At the transition-state theory on HSE06-D3(BJ)//r²SCAN+rVV10 level, the reaction [C6H5O3P]H* + MoCl5 → [C6H5O3P]MoCl4* + HCl at a full inhibitor layer of phenylphosphonic acid (bound by PhPO3H2 + OH* → PC6H6O3* + H2O; 3.4 per nm²), less one molecule per cell, on amorphous SiO2 with 4.1 OH per nm² (1.45 nm² cell, gas at 10 Pa) (remark: not checked against measurements; a chelated product may be lower; from a constrained structure, not a true saddle; one patch of a glass that a learned potential made; the products lie above the transition state; the slab has a lower form; with estimated vibrations) shows a log10 of the net rate per site in s⁻¹ at 250 °C, for this reaction in the absence of competing ones of -6.3, a log10 of the net rate per site in s⁻¹ at 400 °C, for this reaction in the absence of competing ones of -1.3 and a log10 of the net rate per site in s⁻¹ at 550 °C, for this reaction in the absence of competing ones of 0.1.

At the transition-state theory on r²SCAN+rVV10 level, the reaction Ru(EtCp)2 → C14H17Ru* + H* (by C-H scission; Ru(EtCp)2 = bis(ethylcyclopentadienyl)ruthenium) at a full inhibitor layer of methanethiol (bound by MeSH → CH3S* + ½ H2; 6.3 per nm²), less one molecule per cell, on clean Ru(0001) surface (in-plane cell area 1.57 nm², pressure of the gas 10 Pa) (remark: not checked against measurements; assumes that the H is carried off; with estimated vibrations) shows a log10 of the net rate per site in s⁻¹ at 150 °C, for this reaction in the absence of competing ones of -5.1, a log10 of the net rate per site in s⁻¹ at 250 °C, for this reaction in the absence of competing ones of -4.5 and a log10 of the net rate per site in s⁻¹ at 350 °C, for this reaction in the absence of competing ones of -4.0.

According to transition-state theory on optB88-vdW//r²SCAN+rVV10, the reaction C6H15OSi* + H* → C6H16OSi at a full inhibitor layer of butyl(dimethylamino)dimethylsilane (bound by SiMe2(nBu)(NMe2) + H* → SiC6H15* + C2H7N; 2.5 per nm²) on amorphous HfO2 with 6.7 OH per nm² (1.19 nm² cell) (remark: r2SCAN+rVV10 missed its lab check on layers' densities and losses; crowded by its periodic images; one patch of a glass that a learned potential made; other bonds change too; the loss may only thin the layer) has a log10 of the net rate per site in s⁻¹ at 150 °C, for this reaction in the absence of competing ones of 0.8, a log10 of the net rate per site in s⁻¹ at 250 °C, for this reaction in the absence of competing ones of 4.6, a log10 of the net rate per site in s⁻¹ at 350 °C, for this reaction in the absence of competing ones of 7.2 and a log10 of the net rate per site in s⁻¹ at 450 °C, for this reaction in the absence of competing ones of 9.0.

At the transition-state theory on HSE06-D3(BJ)//r²SCAN+rVV10 level, the reaction C4H9S* + H2 → BuSH + H* at a full inhibitor layer of butanethiol (bound by BuSH + OH* → C4H9S* + H2O; 4.1 per nm²) on amorphous WO3 with 4.1 OH per nm² (a model of tungsten's native oxide) (1.46 nm² cell, gas at 10 Pa) (remark: r2SCAN+rVV10 missed its lab check on layers' densities and losses; one patch of a glass that a learned potential made; the loss may only thin the layer) shows a log10 of the net rate per site in s⁻¹ at 150 °C, for this reaction in the absence of competing ones of -13.4, a log10 of the net rate per site in s⁻¹ at 250 °C, for this reaction in the absence of competing ones of -10.4, a log10 of the net rate per site in s⁻¹ at 350 °C, for this reaction in the absence of competing ones of -8.4 and a log10 of the net rate per site in s⁻¹ at 450 °C, for this reaction in the absence of competing ones of -6.9.

At the transition-state theory on r²SCAN+rVV10 level, the reaction [CH3S]* + HfCl4 → Cl* + [CH3S]HfCl3 at a full inhibitor layer of methanethiol (bound by MeSH → CH3S* + ½ H2; 8.1 per nm²), less one molecule per cell, on clean W(110) surface (in-plane cell area 1.48 nm², pressure of the gas 10 Pa) (remark: not checked against measurements; a lower path may exist; the reference layer relaxed to a lower form; with estimated vibrations) shows a log10 of the net rate per site in s⁻¹ at 150 °C, for this reaction in the absence of competing ones of -11.0, a log10 of the net rate per site in s⁻¹ at 250 °C, for this reaction in the absence of competing ones of -9.2 and a log10 of the net rate per site in s⁻¹ at 350 °C, for this reaction in the absence of competing ones of -7.9.

According to transition-state theory on HSE06-D3(BJ)//r²SCAN+rVV10, the reaction Mo(PhEt)2 → Mo(PhEt)* + PhEt (Mo(PhEt)2 = bis(ethylbenzene)molybdenum) at a full inhibitor layer of butanal (bound by butanal → C4H8O*; 0.9 per nm²) on NH2/NH-terminated amorphous Si3N4 (4.3 NH2/nm², 4.3 NH/nm²) (in-plane cell area 1.16 nm², pressure of the gas 10 Pa) (remark: not checked against measurements; crowded by its periodic images; from a constrained structure, not a true saddle; its edge-sharing tetrahedra may be unusually reactive; one patch of a glass that a learned potential made; the separated products may be too high; the slab has a lower form; with estimated vibrations) has a log10 of the net rate per site in s⁻¹ at 150 °C, for this reaction in the absence of competing ones of -12.0, a log10 of the net rate per site in s⁻¹ at 250 °C, for this reaction in the absence of competing ones of -9.0 and a log10 of the net rate per site in s⁻¹ at 350 °C, for this reaction in the absence of competing ones of -7.6.

At the transition-state theory on HSE06-D3(BJ)//r²SCAN+rVV10 level, the reaction [C4H12NSi]* + Mo(CO)6 → [C4H12NSi]Mo(CO)5* + CO at a full inhibitor layer of bis(dimethylamino)dimethylsilane (bound by SiMe2(NMe2)2 + H* → SiC4H12N* + C2H7N; 1.8 per nm²), less one molecule per cell, on amorphous Al2O3 with 7.2×10¹⁴ OH/cm² (in-plane cell area 1.11 nm², pressure of the gas 10 Pa) (remark: not checked against measurements; one patch of a glass that a learned potential made; the slab has a lower form; with estimated vibrations) shows a log10 of the net rate per site in s⁻¹ at 150 °C, for this reaction in the absence of competing ones of -11.1, a log10 of the net rate per site in s⁻¹ at 250 °C, for this reaction in the absence of competing ones of -9.1 and a log10 of the net rate per site in s⁻¹ at 350 °C, for this reaction in the absence of competing ones of -7.7.

According to transition-state theory on optB88-vdW//r²SCAN+rVV10, the reaction [C5H4N]* + Ru(EtCp)2 → EtCp* + [C5H4N]Ru(EtCp)* (Ru(EtCp)2 = bis(ethylcyclopentadienyl)ruthenium) at a full inhibitor layer of pyridine (bound by pyridine → C5H4N* + ½ H2; 4.6 per nm²) on clean Mo(110) surface (in-plane cell area 1.54 nm², pressure of the gas 10 Pa) (remark: not checked against measurements; from a constrained structure, not a true saddle; the final products' energy is unknown; with estimated vibrations) has a log10 of the net rate per site in s⁻¹ at 150 °C, for this reaction in the absence of competing ones of -63.8, a log10 of the net rate per site in s⁻¹ at 250 °C, for this reaction in the absence of competing ones of -51.9 and a log10 of the net rate per site in s⁻¹ at 350 °C, for this reaction in the absence of competing ones of -43.8.

At the transition-state theory on r²SCAN+rVV10 level, the reaction RuO4 → RuO3* + O* at a full inhibitor layer of butanethiol (bound by BuSH → C4H9S* + ½ H2; 5.6 per nm²), less one molecule per cell, on bare TiN(100) surface (in-plane cell area 1.78 nm², pressure of the gas 10 Pa) (remark: not checked against measurements; from a constrained structure, not a true saddle; its electronic state is in doubt; the adsorbed precursor is ionized, so this holds only at about one per cell; the inhibitors move aside, over an unknown barrier; the reference layer relaxed to a lower form; the top may be a constrained point on the way into the layer; with estimated vibrations) shows a log10 of the net rate per site in s⁻¹ at 150 °C, for this reaction in the absence of competing ones of 4.0, a log10 of the net rate per site in s⁻¹ at 250 °C, for this reaction in the absence of competing ones of 3.5 and a log10 of the net rate per site in s⁻¹ at 350 °C, for this reaction in the absence of competing ones of 3.1.

According to transition-state theory on HSE06-D3(BJ)//r²SCAN+rVV10, the reaction O-H* + Ru(EtCp)(NC4H4) → O-Ru(NC4H4)* + EtCpH (Ru(EtCp)(NC4H4) = (ethylcyclopentadienyl)(pyrrolyl)ruthenium) on Cu2O(100) with 5.6 bridging OH per nm² (a model of copper's native oxide) (1.43 nm² cell, gas at 10 Pa) (remark: r2SCAN+rVV10 missed its lab check on sticking probabilities; a lower path may exist; with estimated vibrations) has a log10 of the net rate per site in s⁻¹ at 150 °C, for this reaction in the absence of competing ones of -15.8, a log10 of the net rate per site in s⁻¹ at 250 °C, for this reaction in the absence of competing ones of -12.5, a log10 of the net rate per site in s⁻¹ at 350 °C, for this reaction in the absence of competing ones of -10.7 and a log10 of the net rate per site in s⁻¹ at 450 °C, for this reaction in the absence of competing ones of -9.4.

According to transition-state theory on optB88-vdW//r²SCAN+rVV10, the reaction Ru(EtCp)2 → C14H17Ru* + H* (by C-H scission; Ru(EtCp)2 = bis(ethylcyclopentadienyl)ruthenium) at a full inhibitor layer of 1-hexyne (bound by BuCCH → C6H9* + ½ H2; 6.1 per nm²) on clean Cu(111) surface (in-plane cell area 1.48 nm², pressure of the gas 10 Pa) (remark: not checked against measurements; a surface atom is drawn up, over an unknown barrier; from a constrained structure, not a true saddle; the final products' energy is unknown; with estimated vibrations) has a log10 of the net rate per site in s⁻¹ at 150 °C, for this reaction in the absence of competing ones of -45.2, a log10 of the net rate per site in s⁻¹ at 250 °C, for this reaction in the absence of competing ones of -36.6 and a log10 of the net rate per site in s⁻¹ at 350 °C, for this reaction in the absence of competing ones of -30.8.